Calculated properties

At the DD-PBE0 on HSE06 geometries level, the Se<sub>Si</sub>–Se<sub>Si</sub> center in diamond cubic Si (charge +1, spin 1/2, about D3d symmetry, nucleus: Si with 4 Si at 2.35 to 2.36 Å, 4.41 Å from the atom with the most spin, mean of 6 alike) (remark: probably depends on the cell's size; sensitive to the k-mesh; the isotropic part lacks core polarization) shows an isotropic ²⁹Si hyperfine parameter A<sub>iso</sub> of -7.94 MHz and a ²⁹Si anisotropic HFCC A<sub>aniso</sub> (A∥ = A<sub>iso</sub> + 2A_aniso) of 0.05 MHz.
At the r²SCAN+rVV10 level, a loss peak (mostly the O-H stretch of OH bonded to Ga) in the infrared difference spectrum (after less before, reacting groups only, field normal to the surface, 20 cm-1 line width) of the step O-H* + MoO2Cl2 → O-MoO2Cl* + HCl on a-InGaZnO<sub>4</sub> with 6.9 surface OH sites per nm² (supercell cross-section 1.2 nm²) (remark: such values missed their lab check in r2SCAN+rVV10; one small patch, and a learned potential made the glass; the product may have lower forms) shows a harmonic vibrational frequency of 3814 cm-1.
At the harmonic transition-state theory on rev-vdW-DF2 level, the reaction SiH<sub>3</sub>CH<sub>3</sub>* → SiH<sub>2</sub>CH<sub>3</sub>* + H* on Si-terminated NbSi<sub>2</sub>(10-12) precovered with 7.8 CH<sub>3</sub>O per nm² (cell cross-section 1.53 nm^2) (remark: this method missed its lab check on clean surfaces' barriers; the surface itself rearranges; the layer rearranges into a higher form than its reference, and a lower one may exist; the barrier may be far too high, as the top wasn't joined to the reactant; no saddle, as the path falls straight to the products) shows a base-10 logarithm of the reaction probability per incident gas molecule at 300 °C, if not blocked by the layer of -12.4.
According to a collision-limit estimate on ωB97M(2)//PBE0-D3(BJ), the gas-phase reaction LaCp2H → LaCp2 + H (remark: not checked against measurements) has an upper bound on log10(k∞/s⁻¹) at 200 °C of -14.6, an upper bound on log10(k∞/s⁻¹) at 300 °C of -9.1 and an upper bound on log10(k∞/s⁻¹) at 400 °C of -5.3.
At the r²SCAN+rVV10 on rev-vdW-DF2 geometries level, an ordered monolayer of the sulfonic acid C18H38O3S (R-SO3H → RSO3* + H*, R = octadecyl, H* on a surface anion) on rutile GeO<sub>2</sub>, clean (110) surface (4.2 molecules/nm², 3 per cell) (remark: not checked against measurements; sensitive to the slab's thickness; not every molecule is bonded to the surface; protons moved, so the layer isn't quite the equation's product) shows a reaction energy per molecule relative to the uncoated surface and gas-phase molecules (negative = favorable) of -3.56 eV.
At the transition-state theory with Eckart tunneling on ωB97M-V//ωB97X-D3(BJ) level, the silyl-transfer reaction SiH<sub>2</sub>I<sub>2</sub> + SiH<sub>2</sub>Cl<sub>2</sub> → SiH<sub>2</sub>ISiHCl<sub>2</sub> + HI in the gas phase (remark: not checked against measurements) shows a common logarithm of the high-pressure limiting rate coefficient in cm³ molecule⁻¹ s⁻¹ at 100 °C of -45.4, a common logarithm of the high-pressure limiting rate coefficient in cm³ molecule⁻¹ s⁻¹ at 200 °C of -38.9, a common logarithm of the high-pressure limiting rate coefficient in cm³ molecule⁻¹ s⁻¹ at 300 °C of -34.6 and a common logarithm of the high-pressure limiting rate coefficient in cm³ molecule⁻¹ s⁻¹ at 400 °C of -31.5.
At the G0W0@ωB97X-D3(BJ)//ωB97X-D3(BJ) level, gaseous Ta(NEt)Br3 (name: tribromo(ethylimido)tantalum) (remark: not checked against measurements) shows a BE of occupied level 1 (levels counted from the highest, degeneracies grouped) of 9.9 eV, a BE of occupied level 2 (levels counted from the highest, degeneracies grouped) of 10.7 eV, a BE of occupied level 3 (levels counted from the highest, degeneracies grouped) of 11.3 eV, a BE of occupied level 4 (levels counted from the highest, degeneracies grouped) of 11.4 eV, a BE of occupied level 5 (levels counted from the highest, degeneracies grouped) of 11.9 eV and a BE of occupied level 6 (levels counted from the highest, degeneracies grouped) of 12.4 eV.
According to rev-vdW-DF2, CH<sub>3</sub>O adsorbed on Ir(111) already carrying 2.9 CH<sub>2</sub>CHCH<sub>2</sub> adsorbates per square nanometre (cell cross-section 1.03 nm^2) has a closest O(ads)–Ir(surf) contact of 2.01 angstrom, a maximum C-H bond length within the adsorbate of 1.12 angstrom and a d_C–O of the adsorbed species of 1.40 angstrom.
According to detailed balance with unit sticking on rev-vdW-DF2, AlCp adsorbed on Al/Cu-terminated η2-CuAl(001) (axes b < c < a) (remark: this method missed its lab check on binding energies) has a common logarithm of the desorption rate coefficient k<sub>des</sub> in s⁻¹ at 200 °C of 2.5, a common logarithm of the desorption rate coefficient k<sub>des</sub> in s⁻¹ at 300 °C of 4.7 and a common logarithm of the desorption rate coefficient k<sub>des</sub> in s⁻¹ at 400 °C of 6.3.
At the PBE0-D3(BJ)//ωB97X-D3(BJ) level, the gas-phase protolysis Ni(CH2CHCH2)Cp + HBr → NiCpBr + CH3CHCH2 (remark: the same calculation in ωB97M-V missed its lab check on activation energies) shows a ΔH‡(298 K) relative to separated reactants on the singlet surface of 44.2 kJ mol⁻¹.
At the HSE06-D3(BJ)//r²SCAN+rVV10 with a CCSD(T) cluster correction level, the etch step (*O)3SiF + H2O(g) → (*O)2SiF(OH) + *OH (H2O breaking the Si-O back bond) on amorphous SiO2 with 4.1 F per nm² (at the Si that starts bonded to F at 1.56, O at 1.61, O at 1.62 and O at 1.64 Å, whose 1.62 Å bond breaks, 1.45 nm² cell) (remark: r2SCAN+rVV10 missed its lab check on barriers; one patch of a glass that a learned potential made; one site of one small amorphous model; the surface is metastable, as it has a lower form) shows a barrier height ΔE‡ above the adsorbed pre-reaction complex of 1.36 eV, a TS energy relative to isolated reactants of 1.12 eV, a reverse barrier height of 2.10 eV and an overall energy barrier (largest rise from any state to a later one) of 1.36 eV.
At the DFT (r2SCAN) level, substitutional Ag on the Mo site in amorphous Mo<sub>2</sub>C (averaged over the different sites) (remark: not checked against measurements; a learned potential made the glass; sites were chosen for an easy hop of the host's atom) shows an E<sub>b</sub>(solute–V_Mo), neighbouring pair, positive for attraction of 0.42 eV.
At the hybrid DFT (HSE06) level, Ir<sub>Al</sub> in wurtzite AlN (q = 0, S = 1, approx. C3v) shows a spin population summed over all Al atoms of 0.14 electrons, a spin population summed over all Ir atoms of 1.23 electrons and a spin population summed over all N atoms of 0.63 electrons.
At the binary-encounter-Bethe (BEB) theory on G0W0 levels//ωB97X-D3(BJ) level, gaseous ZrCpMe2 (name: (cyclopentadienyl)dimethylzirconium) (remark: not checked against measurements) shows a total cross section for ionization by electron impact at 50 eV of 24.2 Å², a total cross section for ionization by electron impact at 70 eV of 25.0 Å², a total cross section for ionization by electron impact at 100 eV of 23.9 Å², a total cross section for ionization by electron impact at 200 eV of 18.5 Å², a total cross section for ionization by electron impact at 500 eV of 10.7 Å² and a total cross section for ionization by electron impact at 1000 eV of 6.41 Å².
According to r²SCAN+rVV10, the added Ni atom (originally bonded to 4 Cl) carrying 2 Me2amd (the surface has 2 Cl fewer; Me2amd = N,N'-dimethylacetamidinate) on (10-14) surface of NiCl<sub>2</sub> with one extra NiCl<sub>2</sub> unit (1.44 nm^2 surface supercell) (remark: another spin state is close in energy) has a Bader charge q of the nickel atom of 0.93 e, a total ligand charge by Bader partitioning of -0.63 e, an outward movement of the Ni atom of 0.82 angstrom and a number of bonds still linking the Ni atom to the surface of 0.
At the harmonic transition-state theory on rev-vdW-DF2 level, Ti(CH<sub>3</sub>)Cl<sub>3</sub>* dissociation to Ti(CH<sub>2</sub>)Cl<sub>3</sub>* and H* on CH<sub>3</sub>-precovered (8.8 nm⁻²), Si-terminated C54-TiSi<sub>2</sub>(111) (cell cross-section 1.36 nm^2) (remark: this method missed its lab check on clean surfaces' barriers; the surface itself rearranges; an adsorbed state may be short-lived; it may split as it lands; the layer rearranges into a higher form than its reference, and a lower one may exist; may include a further rebuilding of the surface; may be too fast, as any rise to the separated fragments isn't counted) shows a log10 of the forward rate constant in s⁻¹ at 200 °C of -11.3, a log10 of the forward rate constant in s⁻¹ at 300 °C of -7.5 and a log10 of the forward rate constant in s⁻¹ at 400 °C of -4.8.